DFT results

La4SbO4I (P2/m) | r2SCAN+D4 | shear modulus G: 43 GPa | Young modulus: 111 GPa
monoclinic NiTi2N3 (C2/m) | r2SCAN meta-GGA | shear modulus G: 64 GPa | Young modulus: 174 GPa
ScPtAl (I4mm) | r2SCAN meta-GGA | shear modulus G: 45 GPa | Young modulus: 121 GPa
rhombohedral Th3P2N2 (R-3m) | r2SCAN meta-GGA | shear modulus G: 54 GPa | Young modulus: 139 GPa
orthorhombic Si2B11P (Cmc2_1) | r2SCAN meta-GGA | shear modulus G: 125 GPa | Young modulus: 297 GPa
Ti9C2O4 (P-3c1) | r2SCAN meta-GGA | shear modulus G: 124 GPa | Young modulus: 312 GPa
tetragonal Sr2ScO3Cl (P4/nmm) | r2SCAN+rVV10 | shear modulus G: 50 GPa | Young modulus: 126 GPa
trigonal YMnScGaO6 (P31m) | r2SCAN meta-GGA | shear modulus G: 82 GPa | Young modulus: 215 GPa
cubic NbVMn4 (F-43m) | r2SCAN meta-GGA | shear modulus G: 82 GPa | Young modulus: 192 GPa
tetragonal Lu2Y2FeCo3C4 (P-4m2) | r2SCAN meta-GGA | shear modulus G: 68 GPa | Young modulus: 175 GPa
CaMn8Fe15O32 (P-1) | r2SCAN+U | shear modulus G: 70 GPa | Young modulus: 184 GPa
orthorhombic Nb2N3 (Pnma) | r2SCAN meta-GGA | shear modulus G: 150 GPa | Young modulus: 390 GPa